Calculated properties

The neutral point defect H<sub>i</sub> in AlIn<sub>2</sub>N<sub>8</sub>Sc<sub>5</sub> in P2/m (32-atom cell, from the pure elements) was studied in r²SCAN, where its defect formation energy equals 1.51 eV.
A neutral Zr-on-Y antisite in Y4ZrN5 in I4/m (30-atom cell, from the pure elements) was studied in vdW-DF-cx (remark: doubtful: it includes the strain energy of another functional's geometry), where its defect formation energy equals 0.17 eV.